DFT results

GGA-PBEsol gives Rb2PdCl3I (Amm2) a lowest ω_opt(Γ) (< 0 if imaginary) of 42.90 cm^-1. v2-sregTM predicts that a (111) slab of L12 Co3Pd (6.2 Å film) has a magnetic moment per atom of 1.45 μB per atom.